the gas-phase dissociative electron attachment e⁻ + V(O)H2 → V(O)H + H⁻ by CCSD(T)//ωB97X-D3(BJ) (remark: not checked against measurements; some of this molecule's thresholds have a large triples correction) -> thermochemical threshold at 0 K 1.84 eV
O-precovered Ru(0001) (0.25 ML, hcp sites, 2×2), surface Ru atom (bonded to O and 9 Ru, and to O of the adsorbate; 1.1 Å below the adsorbate-free surface's top heavy atom; one of 4 alike) beside reacted O3 (split into O (on Ru) and O2 (on Ru)), adsorption density 0.99 nm⁻² by r²SCAN ΔSCF on r²SCAN+rVV10 geometries (remark: other products may be lower) -> Ru 3d5/2 core-level binding energy (CLBE, Fermi-level reference, aligned to one measured peak) 280.30 eV, Ru 3d5/2 core-level shift with respect to the substrate line 0.30 eV, initial-state contribution to the substrate-referenced ruthenium 3d5/2 binding-energy shift 0.34 eV, Ru 3d5/2 final-state shift vs. the substrate line -0.04 eV
MoOF adsorbed on Mo(321) by detailed balance with unit sticking on rev-vdW-DF2 (remark: this method missed its lab check on binding energies) -> common logarithm of the desorption rate coefficient k_des in s⁻¹ at 200 °C -49.2, common logarithm of the desorption rate coefficient k_des in s⁻¹ at 300 °C -37.4, common logarithm of the desorption rate coefficient k_des in s⁻¹ at 400 °C -29.1
gas-phase dissociation Zr(OEt)⁻ → Zr⁻ + OEt by ωB97M-V//ωB97X-D3(BJ) (remark: not checked against measurements; an atom's spin-orbit lowering may be too small; a structure keeps a stray imaginary mode) -> fragmentation energy at 0 K 4.76 eV
α-cristobalite SiO2(101) slab bearing 4.9 single silanols (≡Si-OH) per square nanometer of surface, band of the O-H stretch of OH bonded to Hf and Si (one mode per cell) at the reacting site before the step Hf-O-H* + HfCl4 → Hf-O-HfCl3* + HCl (earlier: HfCl4 binds at O-H and loses Cl as HCl, then H2O replaces the grafted group's Cl with OH, releasing HCl (three times)), 1.6 nm² supercell by r²SCAN+rVV10 -> average bond length for the stretching mode 0.969 Å, axial component of the bond's Cartesian interatomic force constant 46.2 eV/Å²
Cl⁻ formation from gas-phase HfClBr3⁻ by neutral loss of HfBr3 by ωB97M-V//ωB97X-D3(BJ) (remark: not checked against measurements) -> fragmentation energy at 0 K 2.96 eV
clean Cu(111), ordered monolayer of the thiol C11H24S (R-SH → RS* + ½ H2, R = undecyl), coverage 4.55 molecules nm⁻², 1 per surface cell by r²SCAN+rVV10 on rev-vdW-DF2 geometries (remark: this kind of calculation missed its lab check; without the metal adatoms that real thiolates bind; such changes were mostly too negative) -> coating-induced work function change -1.18 eV
cubic Ir in Fm-3m, interstitial C paired with Al substituting for Ir, 108-site cell, d_pair = 2.18 Å, 4 host neighbors in common, CN(C–Ir) = 5 by DFT (r2SCAN) -> minimum C-Ir distance 1.99 Å